Computed values

Within PBE0@PBE, GeO4Sn (space group I4_1/a) is found to have a theoretical Eg^dir of 3.278 eV.

InGaSe2 (indium gallium selenide) (space group R3m) was studied in optB88-vdW, where its Voigt–Reuss–Hill shear modulus equals 15.41 GPa, its polycrystalline Young's modulus (Hill) equals 39.23 GPa, its elastic stiffness constant C11 equals 67.07 GPa, its elastic stiffness constant C12 equals 22.06 GPa, its elastic stiffness constant C13 equals 12.91 GPa and its elastic stiffness constant C33 equals 40.23 GPa.

Al4TiC4 (aluminum titanium carbide) (space group P-3m1) (keeping the Al4ZrC4 lattice) was studied in optB88-vdW, where its density of electronic states g(E) within roughly 0.4 eV on either side of the Fermi level equals 0.153 states/eV per atom.

Co2Ni2CuPd (space group P3m1) (-1% uniaxial strain along [0001]) was studied in DFT (PBE), where its mean atomic volume equals 11.9 A^3/atom.